Computed values

formula & symmetry & functional & result & lab value \\
\hline
BaGaGeH & P3m1 & r2SCAN & r2SCAN high-frequency relative permittivity 15.31 & - \\
caesium lead fluoride (CsPbF$_3$) & R3c & at 0 K, r2SCAN & maximum r$_{ij}$^S 9.38 pm/V; maximum clamped electro-optic figure of merit n³r 43.6 pm/V; constant-strain n³r normalised by the permittivity along the field for the most favourable direction 3.17 pm/V & - \\
Ca$_2$IrH$_5$ & I4mm & G0W0 with spin-orbit coupling & calculated VBM–CBM gap 2.03 eV & - \\
BaPt$_2$ & Fd$\bar{3}$m & PBEsol with the coupling to phonons & electronic heat capacity coefficient γ$_{el}$ 4.84 mJ/(mol K²) & - \\
Ta2O3(C2O4)2 & Cmmm & r2SCAN+D4 & volume 14.4 Å^3/atom & - \\
potassium tribromide (KBr$_3$) & C2/c & G0W0@r2SCAN (with r2SCAN's spin-orbit coupling added) & calculated smallest direct gap from G0W0 with spin-orbit coupling 4.55 eV; calculated offset of the smallest direct gap above the band gap in G0W0 with SOC 0.14 eV & - \\
La2GeBr2 & P-3m1 & r2SCAN+D4 & magnetization M 0.00 μB per atom & - \\
Li$_2$ZnAl & F$\bar{4}$3m & r2SCAN & heat of formation -0.24 eV/atom & - \\
iridium diarsenide (IrAs$_2$) & Pa$\bar{3}$ & r2SCAN & D$_{calc}$ 10.70 g/cm³; signed distance to the hull of all other phases (positive above) 192 meV atom⁻¹; cohesion energy 4.65 eV/atom; total density of states (TDOS) at E$_F$ 0.89 per eV per atom & IrAs2 (iridarsenite, P21/c): density = 10.92 g/cm³ \\
tellurium(I) iodide (TeI) & C2/m & r2SCAN+D4 & effective mass of electrons 0.25 m_e & - \\
D022 hafnium trialuminide & - & r2SCAN & electrical resistivity due to phonon scattering at 300 K in the direction of highest conductivity, calculated with r²SCAN 9.21 micro-ohm cm & - \\
full-Heusler Co$_2$FeIn & - & r2SCAN & calculated VBM–CBM gap 0.00 eV & - \\